CH3C(CH2)OH adsorbed on Al/Rh-terminated RhAl(110) / RPBE//rev-vdW-DF2 (remark: the same calculation in rev-vdW-DF2 missed its lab check) / energy of adsorption (negative = exothermic): -0.03 eV / formation energy relative to CH4(g), H2O(g) and H2(g): 3.69 eV